## CuP₂Sc₃Te₂ [P4̄m2, tetragonal]
DFT-r2SCAN results
mh* (harmonic average over directions): 1.293 m_0